DFT results

monoclinic Ti<sub>2</sub>NbC<sub>2</sub> (titanium niobium carbide) [C2/c], isolated Si solute atom by DFT (r2SCAN) → heat of solution of Si on C's site 1.44 eV, heat of solution of Si on C's site at saturation 3.47 eV, change of volume by one atom of Si on C's site 10.9 Å³
rhombohedral V<sub>5</sub>Ga<sub>2</sub>C<sub>3</sub> (vanadium gallium carbide) [R-3m], isolated Si solute atom by DFT (r2SCAN) → heat of solution of Si on C's site 3.43 eV, heat of solution of Si on C's site at saturation 3.78 eV, change of volume by one atom of Si on C's site 10.7 Å³
V4GaC3 [P63/mmc], dilute Si solute by DFT (r2SCAN) → heat of solution of Si on C's site 3.63 eV, heat of solution of Si on C's site at saturation 4.16 eV, change of volume by one atom of Si on C's site 10.3 Å³